formula	space group	case	functional	computed bandgap energy [eV]
orthorhombic GeSi15	Amm2	(010)-plane biaxial strain: -1.6%	PBE0@PBE	1.46